DFT results

formula & symmetry & case & method & result \\
\hline
body-centered cubic rubidium & - & ε_biax = -1.6% in the (001) plane & DFT (r2SCAN) & resistivity–mean free path product in the basal plane 26.66 10⁻¹⁶ Ω m²; ρλ product along [001] 26.77 10⁻¹⁶ Ω m² \\
AlB₃N₄ & P6₃mc & - & DFT (PBEsol) & lattice thermal conductivity (κ_xx + κ_yy + κ_zz)/3 at room temperature 73.76 W/(m K); basal-plane (⊥ c) lattice thermal conductivity at room temperature 62.45 W/(m K); lattice thermal conductivity parallel to c (300 K) 96.36 W/(m K); directionally averaged lattice thermal conductivity at room temperature without isotope scattering 76.00 W/(m K) \\